Calculated properties

rev-vdW-DF2 predicts that an adatom of Al on free-standing monolayer 2H-MoSe2 (remark: depends on the cell's size; not checked against measurements) has a binding energy of the free neutral atom to the sheet (positive if bound) of 1.39 eV.

r2SCAN+rVV10 predicts that the in-layer Co interstitial defect in free-standing ML 2H-WS2 (remark: the same atoms are lower as another defect; not checked against measurements) has a binding energy of the free neutral atom to the sheet (positive if bound) of -0.80 eV.

hybrid DFT (HSE06) gives an adatom of H on free-standing monolayer WSe2 (2H) under 4% biaxial tension (remark: depends on the cell's size; the same atoms are lower as another defect; not checked against measurements) a binding energy of the free neutral atom to the sheet (positive if bound) of 0.51 eV.

rev-vdW-DF2 gives Si adatom on a freestanding 2H-MoTe2 monolayer (remark: the same atoms are lower as another defect; not checked against measurements) a binding energy of the free neutral atom to the sheet (positive if bound) of 1.37 eV.

rev-vdW-DF2 gives the in-layer S interstitial defect in free-standing ML 2H-MoS2 (remark: the same atoms are lower as another defect; not checked against measurements) a binding energy of the free neutral atom to the sheet (positive if bound) of -2.88 eV.